Compound; Symmetry; Functional; Enthalpy of formation [eV per atom]
Cs3OI; Pm-3m; DFT-r2SCAN; -1.43
KRb₂TeF; P4/mmm, No. 123; DFT-r2SCAN; -1.92